{"formula": "GaAs", "sg": "#216", "case": "substitutional Mn on the Ga sublattice at an anti-phase boundary on (110), translated along the interface relative to the ideal geometry, total charge -1", "xc": "PBEsol on rescaled r2SCAN geometries (VASP)", "remark": "not checked against measurements; the reference site may not be converged", "segregation energy at the site closest to the fault plane (negative = bound) [eV]": 0.366, "E_seg at the most stable site near the fault, negative for binding [eV]": -0.084}